We ran DFT-PBEsol on yttrium-doped TiO2 anatase with interstitial lithium (2 Y in place of Ti and 2 Li_int in 8 formula units) (stress-free P-1 cell, most stable atomic arrangement found, axes from the ideal anatase lattice (a ≤ b), evaluated for a single domain at 0 K with strain clamped) (remark: the same calculation in r2SCAN+rVV10 missed its lab check; the anatase cell is partly reconstructed) and found that its effective dielectric constant along the a axis over a ±1 MV/cm field range is 43.1, its induced polarization P_ind (1 MV/cm, E ∥ a) is 3.72 μC cm⁻² and its capacitive energy density at an a-axis electric field of 1 MV/cm is 1.85 J/cm³.